{"compound": "trigonal Ga3As2Sb", "space_group": "P31m, trigonal", "method": "r²SCAN", "lattice constant a [Å]": 7.108, "lattice constant c [Å]": 6.772, "density [g/cm³]": 5.389, "mean distance to the nearest neighbour [Å]": 2.483}
{"compound": "tetragonal TiPt6Pd", "space_group": "P4/mmm, tetragonal", "method": "GGA-PBEsol", "bulk modulus [GPa]": 267}